Calculated properties

Formula & Symmetry & Theory & Shear sound speed (polycrystalline) [km/s] & θD from elastic constants [K] \\
\hline
SnZn₂Mg₂SiO₈ & Imm2 & GGA-PBEsol & 3.481 & 530.4 \\
Ni₃CoYB & C222 & SevenNet-l3i5 (machine-learned potential) & 2.858 & 412.4 \\